According to optB86b-vdW, (HF)2(NOF3) in Pm has a magnetization M of 0.00 μB per atom.